Simulation summary

PBEsol predicts that GeNb2O6 in C2/c has an incompressibility of 116 GPa.
r²SCAN gives AuInO2 in Cmcm a modulus of rigidity of 36 GPa and a modulus of elasticity in tension of 100 GPa.
scattering in proportion to the density of states in r²SCAN with spin-orbit coupling gives cubic antiperovskite Ca3SbN (temperature: 300, doping: 20) a thermopower at 300 K for electron doping of 10²⁰ cm⁻³ in the DOS scattering model of -39 uV/K and a thermopower at p = 10²⁰ cm⁻³ and T = 300 K with a scattering rate proportional to the density of states of 18 uV/K.
r²SCAN gives the (01-18) Sm2Mg2NiCuBi4 surface in R3m (remark: on the second side of (01−18), next to Ni and Sm) a DFT-r2SCAN energy of side-by-side H2 dissociation products of -0.64 eV.
r²SCAN+D4 predicts that Sb2S3 (diantimony trisulfide) in R-3m has a ρ of 4.60 g/cm3. When Sb2S3 (orthorhombic, Pnma) is measured, the density is 4.6 g/cm³.
derived from HSE06, and from the study of self-trapping (r²SCAN+rVV10, with the carrier's self-interaction removed), with any spin-orbit correction predicts that K11Zn8InF28 in C2/m has a theoretical separation of the self-trapped hole level from the CBM (any SOC correction included in the gap) of 1.76 eV.
r²SCAN+U gives ordered Cs0.5Li0.5Ni6SbO9 in Cm a magnetic moment of 0.00 Bohr magnetons per atom.
r²SCAN predicts that the (110) surface of Tm2RuAl in P4/mmm has a surface formation energy of 1.54 J/m2.
HSE06 predicts that Pm2Mo3O12 in C2/c has an atomic volume of 14.5 Å3/atom.
r²SCAN predicts that YGaTe in P-3m1 has a modulus of rigidity of 15 GPa and a modulus of elasticity in tension of 38 GPa.
r²SCAN predicts that Hf3Ta3Sn2C4 in P-3m1 (remark: 52% if the elements aren't told apart) has a largest {hkl} Wulff area fraction of 32 %.
DD-r²SCANH with spin-orbit coupling predicts that La2Sn2O7 (lanthanum stannate) in Fd-3m has an offset of the lowest direct gap above the band gap computed with DD-r²SCANH of 0.00 eV.
r²SCAN predicts that a (211)-oriented surface of Ba3B2N4 (barium nitridoborate) in Pm-3m has a surface formation energy of 1.85 J/m2.
PBEsol predicts that Sr4ThB10C10 in P4/m has a modulus of rigidity of 108 GPa and a modulus of elasticity in tension of 262 GPa.
r²SCAN gives interstitial H in Nb3Ru in Fm-3m (remark: in a cell of 16 atoms) an E_b of one added H atom of -0.03 eV and a partial atomic volume of a single added H atom of 3.2 Å^3.
a learned potential, on a structure that the potential relaxed and DFT didn't predicts that SrSi4O9 in C2 has an equilibrium volume V_0 from ML force field relaxation only (no DFT relaxation) of 14.01 Å3/atom, a MLFF formation energy E_form of the MLFF-optimised structure without DFT re-optimisation of -3.225 eV/atom and an energy relative to competing phases from a machine-learning potential, on a geometry optimized with the potential but not with DFT of 46 meV per atom.